Calculated properties

We ran r²SCAN on an O atom (bonded to 1 In and 2 Ga; to 1 In, 2 Ga and 1 Zn without the defect; 2.83 Å from the defect) at an O vacancy (charge +2; the missing O was bonded to 1 In, 1 Ga and 2 Zn; nearest metals Zn at 2.2 Å, Zn at 2.4 Å, In at 2.4 Å, Ga at 3.0 Å and In at 3.6 Å) in amorphous InGaZnO4 (remark: not checked against measurements; a learned potential made the glass; includes a lasting rearrangement of the glass; without the cell's charged background, about 0.2 eV higher per unit of positive charge; with the core hole its sign may differ) and found that its initial-state O 1s binding-energy shift (relative to its element's mean in the defect-free film) is 0.35 eV and its initial-state O 1s binding-energy shift (relative to the same atom without the defect) is -0.05 eV.
We ran HSE06 on a pair made of Cl on the C site and a Si-site vacancy in 4H-silicon carbide [P63mc, No. 186] (4H polytype, charge 0, spin 1/2, on the hexagonal site of C and the quasi-cubic site of Si, about C1 symmetry, nucleus: C with 4 Si at 1.88 to 1.90 Å, 2.91 Å from the atom with the most spin) and found that its isotropic ¹³C hyperfine coupling a is 15.6 MHz, its axial ¹³C hyperfine coupling b (A∥ = a + 2b) is 6.11 MHz, its net spin on the atom (in its Voronoi cell) is 0.052 electrons, its net s spin on the atom (in its PAW sphere) is 0.003 electrons and its net p spin on the atom (in its PAW sphere) is 0.032 electrons.
We ran rev-vdW-DF2 on CH2(ads) → CH(ads) + H(ads) on Al-terminated θ-phase CuAl2(001) (remark: the surface itself rearranges) and found that its C-H distance in the transition state (breaking bond) is 1.60 Å, its magnitude of the transition state's imaginary frequency (rigid slab) is 1234 cm-1, its net Bader charge on the adsorbate in the transition state is -2.12 e and its zero-point correction to the forward barrier is -0.19 eV.
When a Ga atom (bonded to 4 O; 3.68 Å from the defect) at an O vacancy (charge 0; the missing O was bonded to 1 In, 1 Ga and 1 Zn; nearest metals Ga at 1.5 Å, In at 1.7 Å, Zn at 2.0 Å, Ga at 3.1 Å and Zn at 3.5 Å) in amorphous InGaZnO_x (In/Ga/Zn molar ratio 2/1/1) is calculated with HSE06 on r²SCAN geometries (remark: such values missed their lab check; a learned potential made the glass; the sign means little, as η is near 1), the quadrupole coupling C_Q of ⁷¹Ga is 16.8 MHz.
We ran ωB97X-D3(BJ) on gaseous RhH(CH2CHCH2)(SiHCl2)(CO)2 (remark: a species has a lower, rearranged form) and found that its dipole moment is 5.10 D.
We ran transition-state theory on optB88-vdW//r²SCAN+rVV10 on pyridine adsorbed on non-crystalline Ta2O5 with 4.7 surface OH groups per square nanometer (1.27 nm² slab cell, gas phase at 10 Pa) (remark: not checked against measurements; one patch of a glass that a learned potential made; the slab has a lower form) and found that its log10 of the equilibrium fractional coverage by the intact molecule, ignoring reactions (250 °C) is -0.1.
We ran HSE06 on Hf on Si's site next to a vacancy of O in alpha-quartz SiO2 [P3221] (charge +1, spin 1/2, about C1 symmetry, nucleus: Si with 3 O at 1.58 to 1.59 Å, with the most spin) (remark: this charge is never the stable one) and found that its net spin on the atom (in its Voronoi cell) is 0.437 electrons, its net s spin on the atom (in its PAW sphere) is 0.039 electrons, its net p spin on the atom (in its PAW sphere) is 0.078 electrons and its net d spin on the atom (in its PAW sphere) is 0.035 electrons.
When the reaction H(g) + Cl* → HCl(g) (abstraction by a radical) at a surface Si atom on Cl-covered Si(001)-2×1, strained by −1.5% in its plane (cell cross-section 2.29 nm² parallel to the surface) is calculated with transition-state theory on HSE06-D3(BJ)//r²SCAN+rVV10 (remark: r2SCAN+rVV10 missed its lab check on barriers), the log10 of the rate of crossing the barrier in s⁻¹ (from the gas at 1 Torr, per free site, 400 °C) is 3.3, the log10 of the rate of crossing the barrier in s⁻¹ (from the gas at 1 Torr, per free site, 600 °C) is 3.9, the log10 of the rate of crossing the barrier in s⁻¹ (from the gas at 1 Torr, per free site, 800 °C) is 4.3 and the log10 of the rate of crossing the barrier in s⁻¹ (from the gas at 1 Torr, per free site, 1000 °C) is 4.6.
We ran r²SCAN on a V_O filled by one H in amorphous In-Hf-O, In:Hf = 5:1 (q = +1, H bound to 3 In at 2.03/2.13/2.16 Å, closest H···O contact 2.51 Å) (remark: a learned potential made the glass; this method's wavenumbers just missed their lab check) and found that its highest harmonic wavenumber of H is 1117 cm-1 and its Bader charge of H is -0.49 e.
When the initial uptake of tricarbonyl(cycloheptatriene)molybdenum after the inhibitor ethanol (100 Pa; a layer with a one-molecule gap in each cell wherever it stays) on clean (110) surface of molybdenum in comparison with amorphous SiO2 bearing 4.1 OH per square nanometer (at 10 Pa precursor) is calculated with transition-state theory on r²SCAN+rVV10 (no better than guessing on published processes) (remark: this method missed its lab check on sticking probabilities; first steps on ideal surfaces, not a film's selectivity; one patch of a glass that a learned potential made; the limits are for a further step that takes 1 s or no time; the slab has a lower form; this approach missed its lab check on selectivity; uptake on Mo(110) is rough; uptake on SiO2 may be too low), the lower limit of log10 of the uptake rate on Mo(110) over that on SiO2 (250 °C) is -6.8, the lower limit of log10 of the uptake rate on Mo(110) over that on SiO2 (350 °C) is -6.1, the upper limit of log10 of the uptake rate on Mo(110) over that on SiO2 (250 °C) is -4.1 and the upper limit of log10 of the uptake rate on Mo(110) over that on SiO2 (350 °C) is -1.8.
When Ir(cyclo[C(CHCH3)CHCHCHCH])(cod) adsorbed on Al/Ir-terminated IrAl(110) (cod: 1,5-cyclooctadiene) is calculated with rev-vdW-DF2 (remark: this method missed its lab check), the formation energy (against Ir(s), CH4(g) and H2(g)) is 13.60 eV.
When the reaction N-H* + Ta(NtBu)(NEt2)3 → N-Ta(NtBu)(NEt2)2* + HNEt2 (first ligand exchange) on β-Si3N4(0001) with 6.0 NH2 and 6.0 NH per nm² (1.50 nm² cell) is calculated with r²SCAN+rVV10 (remark: this method missed its lab check on barriers; includes a rearrangement after desorption), the overall barrier (largest rise from any state to a later one, desorption included) is 1.37 eV.
We ran harmonic transition-state theory on RPBE//rev-vdW-DF2 on the reaction Co(CH3CH(CH2)NC(CH3)NCH(CH3)CH3)(iPr-amd)* → Co(iPr-amd)* + CH3CH(CH2)NC(CH3)NCH(CH3)CH3* on Co(0001) (iPr-amd: N,N'-diisopropylacetamidinate) (remark: the barrier may be far too high, as the path may not begin at the reactant's lowest pose; no saddle was found on the path) and found that its log10 of the forward rate constant in s⁻¹ (200 °C) is 2.1, its log10 of the forward rate constant in s⁻¹ (300 °C) is 4.2, its log10 of the forward rate constant in s⁻¹ (400 °C) is 5.7 and its log10 of the backward rate constant in s⁻¹ (300 °C, per site at unit coverages) is -2.5.
When SiHCl adsorbed on Si-terminated IrSi(011) (axes b < a < c) is calculated with RPBE//rev-vdW-DF2 (remark: the same calculation in rev-vdW-DF2 missed its lab check), the formation energy (against SiH4(g), HCl(g) and H2(g)) is -1.66 eV.
When the reaction AlBrCl* → AlBr* + Cl* on Al-terminated Al3Ta(110) is calculated with harmonic transition-state theory on rev-vdW-DF2 (remark: this method missed its lab check on barriers), the log10 of the forward rate constant in s⁻¹ (200 °C) is 7.1, the log10 of the forward rate constant in s⁻¹ (300 °C) is 8.0 and the log10 of the forward rate constant in s⁻¹ (400 °C) is 8.7.
When the reaction NbCp(CO)4(g) + 2/3 Si3H8(g) → NbSi2(s) + 5/3 CH3CCH(g) + 4 CO(g) + 11/6 H2(g) is calculated with RPBE//rev-vdW-DF2 (remark: this method missed its lab check, putting depositions too far uphill), the electronic reaction energy is 3.50 eV, the reaction free energy with each gas at 1 bar (200 °C) is -0.61 eV, the reaction free energy with each gas at 1 bar (300 °C) is -1.40 eV and the reaction free energy with each gas at 1 bar (400 °C) is -2.19 eV.
When a single gas-phase pair of neutral He and Ti atoms (ΔE = E_pair − ΣE_atom, lowest electronic state identified) is calculated with scalar-relativistic CCSD(T) (remark: not checked against measurements), the interaction energy (0.25 Å apart) is 717.3 eV, the interaction energy (0.3 Å apart) is 486.3 eV, the interaction energy (0.35 Å apart) is 337.6 eV, the interaction energy (0.4 Å apart) is 239.6 eV, the interaction energy (0.45 Å apart) is 174.2 eV and the interaction energy (0.5 Å apart) is 129.7 eV.
When the aqueous oxidation of the Si-Si bond of SiF2-Si on an edge of a ten-atom cage cut from silicon and capped with H, as on a (100) face (a cluster model of silicon) by peracetic acid (stepwise oxidative pathway, 1 M etchant, 3 added explicit waters) is calculated with r²SCAN-D4/SMD//B3LYP-D4 (remark: this method missed its lab check), the Gibbs energy of the reactant complex relative to the separated reactants (25 °C) is 20.1 kJ/mol, the Gibbs energy of the first transition state relative to the separated reactants (Si-O forms and H transfer, 25 °C) is 30.1 kJ/mol, the Gibbs energy of the intermediate relative to the separated reactants (adduct, 25 °C) is 21.4 kJ/mol, the Gibbs energy of the second transition state relative to the separated reactants (Si-O forms, Si-Si breaks, O-O breaks and H transfer, 25 °C) is 14.2 kJ/mol and the Gibbs energy of the product complex relative to the separated reactants (25 °C) is -488.1 kJ/mol.
When polar orthorhombic (Pca21) HfO2 with Sn on 3.12% of the cation sites and uncompensated vacancies on 3.12% of the O sites (stress-free, one quasi-random Hf31SnO62 cell, uniform polarization reversal with the polar and spacer layers swapping roles) is calculated with LDA (remark: not checked against measurements; another path to the same state is lower), the switching barrier is 133.0 meV per formula unit.
When the reaction O-[C3H9Si]* + HfCl4 → O-HfCl3* + [C3H9Si]Cl at a full inhibitor layer of (dimethylamino)trimethylsilane (bound by SiMe3(NMe2) + H* → SiC3H9* + C2H7N; 2.8 per nm²) on Cu2O(100) slab with 5.6 bridge-bonded OH per nm² (native Cu oxide model) (1.43 nm² slab cell, gas phase at 10 Pa) is calculated with transition-state theory on optB88-vdW//r²SCAN+rVV10 (remark: not checked against measurements; other bonds change too; with estimated vibrations), the log10 of the net rate per site in s⁻¹, ignoring competing reactions (150 °C) is -24.0, the log10 of the net rate per site in s⁻¹, ignoring competing reactions (250 °C) is -19.7 and the log10 of the net rate per site in s⁻¹, ignoring competing reactions (350 °C) is -16.8.
When Al at an W site in a-W36Si14N50 (averaged over the different sites) is calculated with PBEsol on r²SCAN geometries (remark: not checked against measurements; a learned potential made the glass; the glass settled further at some sites), the substitution energy (against bulk Al and bulk W) is -1.04 eV.
We ran LAK on r²SCAN geometries on an H atom (neighbours Ga at 1.57 Å (which has 4 O); nearest O at 2.56 and 2.74 Å; H at 2.10 Å) at an O vacancy holding two H (charge 0; as two H on metals; the missing O was bonded to 1 In and 2 Ga; nearest metals Ga at 2.1 Å, Ga at 2.4 Å, In at 2.5 Å, Ga at 2.9 Å and Ga at 3.3 Å) in amorphous InGaZnO_x (In/Ga/Zn molar ratio 1/4/1) (remark: such values missed their lab check, which had only other elements; a learned potential made the glass) and found that its quadrupole coupling C_Q of ²H is 0.072 MHz and its field-gradient asymmetry η is 0.08.
When CH3N on Mo/N-terminated β-Mo2N(001) is calculated with rev-vdW-DF2, the net Bader charge on the adsorbate is -0.90 e, the work function change on adsorption (one adsorbate per 1.08 nm²) is -0.25 eV and the highest harmonic wavenumber of the adsorbate is 2949 cm-1.
When O at the asymmetric 33.6° grain boundary (-2 -13 5)/(-3 -3 2) (Σ33) in bcc Mo (minimum-energy arrangement found, solute density 5.73 atoms nm⁻²) is calculated with LAK + Landauer transport (remark: the same calculation in r2SCAN missed its lab check on pure metals' clean boundaries; a lower structure may exist), the specific resistance added to the clean boundary's is 0.322 fΩ m², the specific resistance is 1.21 fΩ m², the mean electron reflection probability (incident from the (-2 -13 5) grain) is 58.8 %, the mean electron reflection probability (incident from the (-3 -3 2) grain) is 58.4 % and the Landauer conductance per area is 0.4852 ×10¹⁵ S/m².
When a N interstitial in monoclinic gallium oxide (charge +2, spin 1/2, about C1 symmetry, nucleus: Ga with 6 O at 1.90 to 2.05 Å, 2.77 Å from the atom with the most spin) is calculated with DD-PBE0 on HSE06 geometries, the quadrupole coupling eQVzz/h of ⁶⁹Ga is 7.76 MHz and the net spin on the atom (in its Voronoi cell) is 0.014 electrons.
We ran r²SCAN+rVV10 on a C atom (bonded to 2 H, N and C; one of 2 alike) of intact adsorbed HNEt2 on pristine NiSi(010) in the Pnma setting with b as the smallest lattice parameter (at a coverage of 0.89/nm²) (remark: the thin slab distorts; the surface is metastable, as it has a lower form) and found that its bond length C-H is 1.09 Å, its bond length C-N is 1.50 Å, its bond length C-C is 1.51 Å and its height above the adsorbate-free surface's top heavy atom is 2.5 Å.
When a C vacancy near the interface of SiO2 on 4H-SiC(11-20) (3.8 Å into the 4H-SiC from interface 1, at a site bonded to 4 Si) is calculated with HSE06 (remark: one site in one model; this method missed its lab check; includes rebonding), the mass-weighted displacement ΔQ between the charge states (0/-2) is 5.6 amu^½ Å.
We ran r²SCAN + Boltzmann transport with a constant mean free path on Cs2Cu5Se4 [Cmcm, No. 63] (at the r2SCAN equilibrium geometry, lattice constants ordered a < c < b) (remark: not checked against measurements) and found that its transverse orbital magnetoresistance Δρ/ρ (averaged over three axes, with field times mean free path at 100 T nm) is 2.9 %, its transverse orbital magnetoresistance Δρ/ρ (averaged over three axes, with field times mean free path at 1000 T nm) is 69 %, its longitudinal orbital magnetoresistance Δρ/ρ (averaged over three axes, with field times mean free path at 100 T nm) is 1.3 % and its longitudinal orbital magnetoresistance Δρ/ρ (averaged over three axes, with field times mean free path at 1000 T nm) is 19 %.
We ran scalar-relativistic r²SCAN on an isolated pair of neutral Be and Te atoms (lowest electronic state found, relative to the separate atoms) (remark: not checked against measurements) and found that its interaction energy (0.4 Å apart) is 850.7 eV, its interaction energy (0.45 Å apart) is 633.6 eV, its interaction energy (0.5 Å apart) is 480.8 eV, its interaction energy (0.6 Å apart) is 282.4 eV, its interaction energy (0.7 Å apart) is 169.4 eV and its interaction energy (0.8 Å apart) is 104.9 eV.
We ran LDA on Be-alloyed rock-salt MgO containing 1 Be in place of Mg per 16 formula units ((001) film at +2% biaxial strain, space group Cm, pseudocubic axes a ≤ b, single domain at 0 K and fixed strain) (remark: not checked against measurements; r2SCAN+rVV10 misses the rise in permittivity seen in real (Be,Mg)O films) and found that its permittivity between fields of ±1 MV/cm (normal to the film) is 8.79, its polarization induced by 1 MV/cm (normal to the film, in the stiffer sense) is 0.69 μC/cm² and its energy density stored at 1 MV/cm (normal to the film, in the stiffer sense) is 0.34 J/cm³.
When the gas-phase reaction HfI4 + SiF(OSiH3)3 → HfFI3 + SiI(OSiH3)3 (second reactant: a molecular model of a fluoride; surface modeled: silica) is calculated with transition-state theory with Eckart tunneling on ωB97M-V//ωB97X-D3(BJ) (remark: not checked against measurements; another of the model's groups binds in the highest saddle, which may lie too low), the log10 of the rate constant in cm³ molecule⁻¹ s⁻¹ (100 °C, high-pressure limit) is -23.3, the log10 of the rate constant in cm³ molecule⁻¹ s⁻¹ (200 °C, high-pressure limit) is -21.8, the log10 of the rate constant in cm³ molecule⁻¹ s⁻¹ (300 °C, high-pressure limit) is -20.9 and the log10 of the rate constant in cm³ molecule⁻¹ s⁻¹ (400 °C, high-pressure limit) is -20.2.
We ran HSE06 on r²SCAN geometries on an In atom (bonded to 5 O; 3.05 Å from the defect) at interstitial H (charge -1; as a hydroxyl; nearest metals In at 2.6 Å, In at 2.6 Å, Zn at 2.7 Å, In at 2.7 Å and Zn at 2.7 Å) in amorphous In-Zn mixed oxide with a molar In-to-Zn ratio of 1:1 (remark: such values missed their lab check, which had only other elements; a learned potential made the glass; the structure isn't a minimum in HSE06; it may ionize in a larger cell; metals trap two of the electrons, and in HSE06 such forms are almost never as stable as charge +1; includes a lasting rearrangement of the glass) and found that its quadrupole coupling C_Q of ¹¹⁵In is -319 MHz.